Simulation summary

DFT-HSE06 run on Au₂ClI₃ (space group P1̄) finished: computed bandgap energy = 0.76 eV
DFT (LDA) run on NTi₃Zn (space group Cmcm), compare: mixture finished: V_LDA = 12.85 Å³/atom, energy of formation ΔEf (DFT-LDA) = -1.086 eV/atom
diffusion Monte Carlo on cohesion (with LDA's fixed nodes) run on zinc-blende aluminum phosphide finished: diffusion Monte Carlo cohesive energy = 4.17 eV/atom; vs experiment: cohesive energy = 4.26 eV per atom
r²SCAN+U run on Rb2Mn(HPO4)(H2PO4)F2 (space group P21) (remark: the magnetic order is undecided) finished: net magnetization = 0.22 μB/atom
r²SCAN+rVV10 run on CdSiSb2 (space group I-42d), (100) surface finished: surface energy per unit area = 0.67 J/m2
DFT-r2SCAN run on Cu2BeSnTe4 (space group I-42m) finished: theoretical density = 5.84 g/cm³, E_hull (compound itself excluded from the hull) = 24 meV atom⁻¹, density of states at the Fermi level = 0.07 per eV per atom
DFT-r2SCAN run on Dy₃Fe₂Si₃ (space group Cmcm) (remark: 4f moments left out) finished: magnetic moment enhancement for a volume increase of 1% = 1.12 %
DFT-HSE06 run on CuInSe₄Sn (space group I4̄) finished: computed bandgap energy = 1.26 eV; vs experiment: CuInSe4Sn (tetragonal): band gap = 0.71 eV
DFT-r2SCAN run on Ba2Au17 (space group R-3m), no spin finished: formation energy = -0.31 eV/atom
r²SCAN+U run on Mg₃MnNi₃O₈(201̄) slab (space group C2/m) finished: surface energy per unit area = 1.16 J/m2
derived from the RPA on the volume (on r²SCAN's orbitals) run on MgTe₃Zn₂ (space group Cc) finished: RPA mass density = 4.94 g/cm³
r²SCAN+rVV10 run on AgAsIn₂Se₂ (space group Cm) finished: theoretical density = 5.66 g/cm³, E_hull (compound itself excluded from the hull) = 23 meV atom⁻¹, cohesive energy per atom = 3.26 eV/atom